Computed values

formula & space group & system & theory & formation energy [eV] \\
\hline
Sr$_3$SeTe$_2$ & P-3m1 & neutral Sr vacancy (next to 3 Se and 3 Te), 24-atom supercell, elemental reference states & MACE-MPA-0 (machine-learned potential) & 4.33 \\